{"compound": "MgV4Ru5", "space_group": "P4/mmm, tetragonal", "method": "DFT-r2SCAN", "remark": "metallic, and in good metals electrons carry most of the heat", "bulk over shear modulus": 2.00, "longitudinal sound speed [km/s]": 6.30, "transverse sound speed [km/s]": 3.46, "mean sound speed [km/s]": 3.85, "Debye temperature [K]": 479, "minimum lattice thermal conductivity [W/(m K)]": 1.3}
{"compound": "YTiGe", "space_group": "I4/mmm, tetragonal", "method": "DFT-r2SCAN", "remark": "metallic, and in good metals electrons carry most of the heat", "bulk over shear modulus": 1.49, "longitudinal sound speed [km/s]": 5.59, "transverse sound speed [km/s]": 3.32, "mean sound speed [km/s]": 3.68, "Debye temperature [K]": 396, "minimum lattice thermal conductivity [W/(m K)]": 0.89}
{"compound": "pyrochlore Ca2Ru2O7", "method": "DFT-r2SCAN", "bulk over shear modulus": 1.77, "longitudinal sound speed [km/s]": 7.72, "transverse sound speed [km/s]": 4.39, "mean sound speed [km/s]": 4.88, "Debye temperature [K]": 633, "minimum lattice thermal conductivity [W/(m K)]": 1.7}
{"compound": "Ti3WAl", "space_group": "C2/m, monoclinic", "method": "DFT-r2SCAN", "remark": "metallic, and in good metals electrons carry most of the heat", "bulk over shear modulus": 2.20, "longitudinal sound speed [km/s]": 5.58, "transverse sound speed [km/s]": 2.96, "mean sound speed [km/s]": 3.31, "Debye temperature [K]": 388, "minimum lattice thermal conductivity [W/(m K)]": 0.99}
{"compound": "Mn6ZnGeN2", "space_group": "P4/mmm, tetragonal", "method": "DFT-r2SCAN", "remark": "metallic, and in good metals electrons carry most of the heat", "bulk over shear modulus": 1.70, "longitudinal sound speed [km/s]": 5.47, "transverse sound speed [km/s]": 3.14, "mean sound speed [km/s]": 3.49, "Debye temperature [K]": 446, "minimum lattice thermal conductivity [W/(m K)]": 1.2}
{"compound": "Sc2CuAg", "space_group": "P4/mmm, tetragonal", "method": "DFT-r2SCAN", "remark": "metallic, and in good metals electrons carry most of the heat", "bulk over shear modulus": 2.43, "longitudinal sound speed [km/s]": 4.92, "transverse sound speed [km/s]": 2.53, "mean sound speed [km/s]": 2.84, "Debye temperature [K]": 320, "minimum lattice thermal conductivity [W/(m K)]": 0.80}
{"compound": "MgRhIn4", "space_group": "I4/mcm", "method": "DFT-r2SCAN", "remark": "metallic, and in good metals electrons carry most of the heat", "bulk over shear modulus": 3.55, "longitudinal sound speed [km/s]": 3.62, "transverse sound speed [km/s]": 1.64, "mean sound speed [km/s]": 1.85, "Debye temperature [K]": 197, "minimum lattice thermal conductivity [W/(m K)]": 0.49}
{"compound": "YRh6Ge3Si", "space_group": "P-6m2, hexagonal", "method": "DFT-r2SCAN", "remark": "metallic, and in good metals electrons carry most of the heat", "bulk over shear modulus": 2.27, "longitudinal sound speed [km/s]": 5.82, "transverse sound speed [km/s]": 3.07, "mean sound speed [km/s]": 3.43, "Debye temperature [K]": 413, "minimum lattice thermal conductivity [W/(m K)]": 1.1}
{"compound": "Sc5AgAu4", "space_group": "P4/mmm", "method": "DFT-r2SCAN", "remark": "metallic, and in good metals electrons carry most of the heat", "bulk over shear modulus": 2.69, "longitudinal sound speed [km/s]": 4.15, "transverse sound speed [km/s]": 2.07, "mean sound speed [km/s]": 2.32, "Debye temperature [K]": 257, "minimum lattice thermal conductivity [W/(m K)]": 0.64}
{"compound": "Y2Co(SO4)2(TeO3)2", "space_group": "P-1", "method": "r2SCAN+U", "bulk over shear modulus": 1.64, "longitudinal sound speed [km/s]": 4.40, "transverse sound speed [km/s]": 2.55, "mean sound speed [km/s]": 2.83, "Debye temperature [K]": 353, "minimum lattice thermal conductivity [W/(m K)]": 0.93}
{"compound": "Sc3Ag2Zn", "space_group": "P4/mmm, tetragonal", "method": "DFT-r2SCAN", "remark": "metallic, and in good metals electrons carry most of the heat", "bulk over shear modulus": 2.23, "longitudinal sound speed [km/s]": 4.83, "transverse sound speed [km/s]": 2.56, "mean sound speed [km/s]": 2.86, "Debye temperature [K]": 317, "minimum lattice thermal conductivity [W/(m K)]": 0.77}
{"compound": "Sr3Cu3(PO4)4", "space_group": "P21/c", "method": "DFT-r2SCAN", "bulk over shear modulus": 1.77, "longitudinal sound speed [km/s]": 5.59, "transverse sound speed [km/s]": 3.17, "mean sound speed [km/s]": 3.52, "Debye temperature [K]": 444, "minimum lattice thermal conductivity [W/(m K)]": 1.2}
{"compound": "YHf2Fe9", "space_group": "R-3m", "method": "DFT-r2SCAN", "remark": "metallic, and in good metals electrons carry most of the heat", "bulk over shear modulus": 1.75, "longitudinal sound speed [km/s]": 5.35, "transverse sound speed [km/s]": 3.05, "mean sound speed [km/s]": 3.38, "Debye temperature [K]": 414, "minimum lattice thermal conductivity [W/(m K)]": 1.1}
{"compound": "Zr4Fe", "space_group": "I4/m, tetragonal", "method": "DFT-r2SCAN", "remark": "metallic, and in good metals electrons carry most of the heat", "bulk over shear modulus": 3.02, "longitudinal sound speed [km/s]": 4.50, "transverse sound speed [km/s]": 2.16, "mean sound speed [km/s]": 2.42, "Debye temperature [K]": 264, "minimum lattice thermal conductivity [W/(m K)]": 0.65}
{"compound": "Ba2CoAuN", "space_group": "P4/mmm, tetragonal", "method": "DFT-r2SCAN", "remark": "metallic, and in good metals electrons carry most of the heat", "bulk over shear modulus": 2.08, "longitudinal sound speed [km/s]": 3.62, "transverse sound speed [km/s]": 1.96, "mean sound speed [km/s]": 2.19, "Debye temperature [K]": 226, "minimum lattice thermal conductivity [W/(m K)]": 0.51}
{"compound": "LaRh2SbP", "space_group": "P4/nmm, tetragonal", "method": "DFT-r2SCAN", "remark": "metallic, and in good metals electrons carry most of the heat", "bulk over shear modulus": 2.21, "longitudinal sound speed [km/s]": 5.09, "transverse sound speed [km/s]": 2.70, "mean sound speed [km/s]": 3.02, "Debye temperature [K]": 334, "minimum lattice thermal conductivity [W/(m K)]": 0.81}
{"compound": "(NH4)2In2B2P4O16(OH)2", "space_group": "P-1, triclinic", "method": "DFT-r2SCAN", "bulk over shear modulus": 1.94, "longitudinal sound speed [km/s]": 5.88, "transverse sound speed [km/s]": 3.25, "mean sound speed [km/s]": 3.62, "Debye temperature [K]": 502, "minimum lattice thermal conductivity [W/(m K)]": 1.5}
{"compound": "Zn3Al2SeS5", "space_group": "R3", "method": "DFT-r2SCAN", "bulk over shear modulus": 1.84, "longitudinal sound speed [km/s]": 5.16, "transverse sound speed [km/s]": 2.90, "mean sound speed [km/s]": 3.22, "Debye temperature [K]": 347, "minimum lattice thermal conductivity [W/(m K)]": 0.79}
{"compound": "Mg2PtSn", "space_group": "Cmc21, orthorhombic", "method": "DFT-r2SCAN", "remark": "metallic, and in good metals electrons carry most of the heat", "bulk over shear modulus": 2.71, "longitudinal sound speed [km/s]": 4.06, "transverse sound speed [km/s]": 2.02, "mean sound speed [km/s]": 2.27, "Debye temperature [K]": 249, "minimum lattice thermal conductivity [W/(m K)]": 0.61}
{"compound": "CrW2Se4S2", "space_group": "Pc, monoclinic", "method": "r2SCAN+rVV10", "remark": "metallic, and in good metals electrons carry most of the heat", "bulk over shear modulus": 1.44, "longitudinal sound speed [km/s]": 3.58, "transverse sound speed [km/s]": 2.15, "mean sound speed [km/s]": 2.38, "Debye temperature [K]": 264, "minimum lattice thermal conductivity [W/(m K)]": 0.61}
{"compound": "Sc4Pd2AgGa", "space_group": "R-3m, rhombohedral", "method": "DFT-r2SCAN", "remark": "metallic, and in good metals electrons carry most of the heat", "bulk over shear modulus": 2.76, "longitudinal sound speed [km/s]": 4.92, "transverse sound speed [km/s]": 2.43, "mean sound speed [km/s]": 2.73, "Debye temperature [K]": 307, "minimum lattice thermal conductivity [W/(m K)]": 0.77}
{"compound": "SrFeAl9", "space_group": "P63/mmc, hexagonal", "method": "DFT-r2SCAN", "remark": "metallic, and in good metals electrons carry most of the heat", "bulk over shear modulus": 2.06, "longitudinal sound speed [km/s]": 6.22, "transverse sound speed [km/s]": 3.38, "mean sound speed [km/s]": 3.77, "Debye temperature [K]": 429, "minimum lattice thermal conductivity [W/(m K)]": 1.1}
{"compound": "Y3Al5", "space_group": "Cmcm, orthorhombic", "method": "DFT-r2SCAN", "remark": "metallic, and in good metals electrons carry most of the heat", "bulk over shear modulus": 2.25, "longitudinal sound speed [km/s]": 5.46, "transverse sound speed [km/s]": 2.89, "mean sound speed [km/s]": 3.23, "Debye temperature [K]": 342, "minimum lattice thermal conductivity [W/(m K)]": 0.79}
{"compound": "BaSr3Ge2", "space_group": "Pmc21, orthorhombic", "method": "DFT-r2SCAN", "bulk over shear modulus": 1.71, "longitudinal sound speed [km/s]": 3.47, "transverse sound speed [km/s]": 1.99, "mean sound speed [km/s]": 2.21, "Debye temperature [K]": 201, "minimum lattice thermal conductivity [W/(m K)]": 0.39}